Computed values

1. HfZrO4 (hafnium zirconate) (Pc), tungsten dopant on a hafnium site adjacent to a hydrogen interstitial defect, net magnetization 2 μB (q = +1), 1 μB (q = 0), metastable geometry for q = 0: DD-r2SCAN (remark: a lower electronic state was found) ε(+1/0) − E_v 5.30 eV, E_c − ε(+1/0) 1.03 eV
2. interstitial Ru in amorphous GeO2, ensemble mean over amorphous models, lowest-energy site in each: HSE06 on r2SCAN geometries (remark: not checked against measurements; a learned potential made the glass) ε(+3/+2) − E_v 1.37 eV, ε(+2/+1) − E_v 2.64 eV, ε(+1/0) − E_v 3.64 eV, ε(0/-1) − E_v 4.03 eV
3. InP (indium(III) phosphide), niobium dopant on an indium site, spin state with total moment 1 μB for defect charge +1 and 2 μB for defect charge 0: DD-r2SCAN ε(+1/0) − E_v 0.63 eV, E_c − ε(+1/0) 0.85 eV
4. CO-for-S substitution in a free-standing octahedral (1T) HfS2 monolayer: HSE06 hybrid DFT (remark: a charge is only barely stable; such values missed their lab check) ε(-1/-2) − E_v 1.70 eV, E_c − ε(-1/-2) 0.48 eV, vacuum-referenced (-1/-2) charge transition level -5.36 eV
5. antiferrodistortive strontium titanium oxide, palladium dopant on a titanium site, spin state with total moment 0 μB for defect charge 0 and 1 μB for defect charge -1: DD-r2SCAN (remark: depends on the cell's size; may include a distortion of the host itself) ε(0/-1) − E_v 2.41 eV, E_c − ε(0/-1) 1.34 eV
6. AlN (aluminium nitride), osmium dopant on an aluminum site, spin state with total moment 1 μB for defect charge 0 and 2 μB for defect charge -1: HSE06 hybrid DFT ε(0/-1) − E_v 3.84 eV, E_c − ε(0/-1) 1.75 eV
7. 4H-carborundum (P63mc), magnesium dopant on a silicon site adjacent to a fluorine interstitial defect, k configuration on the Si sublattice, M(q = +1) = 2 μ_B, M(q = 0) = 1 μ_B: r2SCAN meta-GGA (remark: the spin is unsure; this method missed its lab check) ε(+1/0) − E_v 0.24 eV, E_c − ε(+1/0) 2.37 eV
8. Ta substituting for S in free-standing monolayer 2H-WS2: HSE06 hybrid DFT (remark: such values missed their lab check) ε(+1/0) − E_v 1.16 eV, E_c − ε(+1/0) 1.20 eV, vacuum-referenced (+1/0) charge transition level -4.96 eV, ε(0/-1) − E_v 2.57 eV, E_c − ε(0/-1) -0.21 eV, vacuum-referenced (0/-1) charge transition level -3.55 eV
9. Al7BN8 (Cm), silicon dopant on a nitrogen site, chemically ordered alloy, host site 2a with 1 B/3 Al coordination, d_avg = 1.83 Å: G0W0@r2SCAN + r2SCAN relaxation energies (remark: an unsure finite-size correction; the host's gap may be too narrow; not converged with the cell's size; not checked against measurements) ε(+5/+4) − E_v 2.29 eV, ε(+4/+3) − E_v 2.37 eV
10. MgO (Fm-3m), Fe on Mg's site, net spin 4 μB at charge 0 and 3 μB at charge -1: DD-r2SCAN ε(0/-1) − E_v 7.47 eV, E_c − ε(0/-1) 1.16 eV
11. zinc-blende GaP (F-43m), Sb on Ga's site, net spin 1 μB at charge +1 and 0 μB at charge 0: HISS (remark: this method missed its lab check) ε(+1/0) − E_v 1.68 eV, E_c − ε(+1/0) 0.86 eV
12. substitutional Ti at the W site in a freestanding 2H-WSe2 monolayer under a compressive biaxial strain of 2%: rev-vdW-DF2 (remark: such values missed their lab check) ε(+1/0) − E_v -0.30 eV, E_c − ε(+1/0) 1.84 eV, vacuum-referenced (+1/0) charge transition level -5.53 eV, ε(0/-1) − E_v 0.55 eV, E_c − ε(0/-1) 1.00 eV, vacuum-referenced (0/-1) charge transition level -4.69 eV
13. monoclinic hafnium dioxide, calcium dopant on a hafnium site adjacent to a hydrogen interstitial defect, minimum-energy configuration at every charge state: DD-r2SCAN (remark: the pair may not be bound; not checked against measurements) ε(-1/-3) − E_v 5.07 eV, ∂(ε(-1/-3) − E_VBM)/∂P 18 meV/GPa, ∂(E_CBM − ε(-1/-3))/∂P -10 meV/GPa
14. Ge4SeS3 (P-1), bromine dopant on a sulfur site, ordered-alloy cell, site 2i, Ge coordination number 3, mean interatomic distance to these Ge atoms 2.44 Å: DD-RSH-CAM (remark: this method missed its lab check) ε(+1/-1) − E_v 1.42 eV, E_c − ε(+1/-1) 0.15 eV
15. InAl3As4 (P-43m), Ba on In's site, an ordered alloy: HSE06 hybrid DFT (remark: a charge may not be stable; not checked against measurements) ε(+2/+1) − E_v 0.07 eV, E_c − ε(+2/+1) 2.08 eV
16. tellurobismuthite (bismuth(III) telluride), vanadium dopant on a bismuth site: HSE06 hybrid DFT (remark: spin-orbit coupling matters here, and is left out; less sure for a partly filled d or f shell; this method missed its lab check) ε(0/-1) − E_v 0.16 eV, E_c − ε(0/-1) 0.70 eV